DFT results

monoclinic K1 S3 Si1 Tl1 (C2/m, no. 12)
functional: r2SCAN+rVV10
electron density of states mass: 1.4 m_e
effective density of conduction states at 300 K: 4.2e+19 per cm³
distance to the next conduction band: 1.03 eV
hole mass: 1.0 m_e
hole density of states mass: 2.2 m_e
effective density of valence states at 300 K: 8.2e+19 per cm³

RaSrInSbO6 (F-43m)
functional: r2SCAN
electron density of states mass: 0.21 m_e
effective density of conduction states at 300 K: 2.4e+18 per cm³
distance to the next conduction band: 4.18 eV
hole mass: 2.1 m_e
hole density of states mass: 7.1 m_e
effective density of valence states at 300 K: 4.7e+20 per cm³

orthorhombic Bi1 Ga1 Mn1 O5 (Pbam, no. 55)
functional: r2SCAN+U
electron density of states mass: 1.8 m_e
effective density of conduction states at 300 K: 6.2e+19 per cm³
distance to the next conduction band of its spin: 0.09 eV
hole mass: 2.8 m_e
hole density of states mass: 4.2 m_e
effective density of valence states at 300 K: 2.2e+20 per cm³

orthorhombic UO2(NO3)2·6H2O (Cmc21, no. 36)
functional: r2SCAN+rVV10
electron density of states mass: 45 m_e
effective density of conduction states at 300 K: 7.6e+21 per cm³
distance to the next conduction band: 0.00 eV
hole mass: 41 m_e
hole density of states mass: 17 m_e
effective density of valence states at 300 K: 1.7e+21 per cm³